Calculated properties

Calculations on the (100) surface of Ag2HgGeTe4 (I-42m) (9.5 Å film) with DFT-PBEsol yield a surface energy γ of 0.42 J/m2.

With TASK, we obtain for the (110) surface of ZrO2 (C2/m) (thickness t = 9.0 Å) an ionization potential (IP) of 7.25 eV.

With SG4, we obtain for Ga substituting for Al in MgAl2Se4 (P-42m) (1 in 8) a substitution energy E_sub of 0.59 eV.

Calculations on an In-for-Sn substitution in Ca5Sn2Sb (Fmmm) (1 out of 8) with DFT-r2SCAN yield a substitution energy E_sub of 0.82 eV.

With DFT-r2SCAN, we obtain for a P-for-Hg substitution in zinc-blende HgSe (1 out of 16) a substitution energy E_sub of 2.50 eV.

Calculations on a neutral H interstitial in LiO (P42/mnm) (32-atom cell, Li-rich) with r2SCAN+D3(BJ) (remark: doubtful) yield a ΔEf of -0.57 eV.

With DFT-HSE06, we obtain for the (101) surface of IrAuSn4 (P4/mmm) (7.5 Å film) (remark: doubtful: it includes the strain energy of another functional's geometry) a surface energy γ of 0.54 J/m2.

With DFT-HSE06, we obtain for a Cd-for-Al substitution (next to 6 Ag, 7 Al and 1 Y) in YAg5Al7 (C2) (1 out of 14) a substitution energy E_sub of 0.03 eV.